First-principles data

compound, space group, case, functional, remark, result
gas-phase dissociation PCl2(OSiMe3) → PCl2 + OSiMe3, -, -, PBE0-D3(BJ)//ωB97X-D3(BJ), not checked against measurements, bond dissociation energy at 0 K 4.24 eV
4H-silicon carbide, P63mc, "tantalum at the silicon position (Ta_Si), most stable configuration of each charge state", r2SCAN meta-GGA, one charge would lose its carrier to a band; not checked against measurements, transition level above valence band (0/-1) 2.67 eV; pressure coefficient of the transition level's height above the valence band (0/-1) 5 meV/GPa; pressure coefficient of the transition level's depth below the conduction band (0/-1) -3 meV/GPa
gas-phase ion-pair formation e⁻ + tBuOH → (CH3)2COH⁺ + CH3⁻ + e⁻, -, parent molecule: tert-butanol, r2SCAN-D4//ωB97X-D3(BJ), not checked against measurements, thermochemical threshold energy at 0 K 9.54 eV
anatase TiO2, I41/amd, Pt on Ti's site, HSE06 hybrid DFT, the carriers may be the host's own; a charge may not be stable; a further charge may be stable, highest stable charge 4 e
c-indium(III) oxide, -, "iron at the indium position (Fe_In), indium site of point symmetry S6, charge-neutral, total spin moment 5 μB per defect, defect density 1e20 cm⁻³", PBEsol (partly with r2SCAN force constants) + T-matrix and Boltzmann transport, the same calculation in r2SCAN missed its lab check; leaves out scattering by the defect's spin or reorientation, lattice thermal conductivity at 300 K (free paths limited by boundaries to 20 nm) 3.54 W/(m K); lattice thermal conductivity at 300 K (free paths limited by boundaries to 100 nm) 5.93 W/(m K); lattice thermal conductivity at 300 K (free paths limited by boundaries to 1000 nm) 9.95 W/(m K)
alpha-aluminium fluoride, -, oxygen in an interstitial position (O_i), r2SCAN with HSE06 band edges, a lower state may be missing; such peaks were too low in GaN, emission peak if radiative (hole capture at charge -1) 2.98 eV
surface-hydroxylated m-HfO2(-111) (2.3 OH_t and 2.3 OH_br per nm²), -, "Ti atom (in Cl3Ti; bonded to 3 Cl, and to 2 O of the surface) of the adsorbed product of the step O-H* + TiCl4 → O-TiCl3* + HCl, adsorbed at a surface density of 0.76 × 10¹⁴ per cm²", r2SCAN on r2SCAN+rVV10 geometries, "the product may have lower forms; less sure, as electrons probably drifted into a level that the hole pulls down", "Bader charge of Ti (with the core hole, counting its charge) 1.87 e; adsorbate's gain of Bader electrons with the core hole (which overstates the charge transfer) 0.61"
MoH2* dissociation to MoH* + H* over the hexagonal MoSi2(10-11) surface with Si termination, -, -, harmonic transition-state theory on rev-vdW-DF2, "this method missed its lab check on barriers; the barrier may be far too high, as the path may not begin at the reactant's lowest pose", "log10 of the backward rate constant in s⁻¹ (300 °C, per site at unit coverages) 9.7"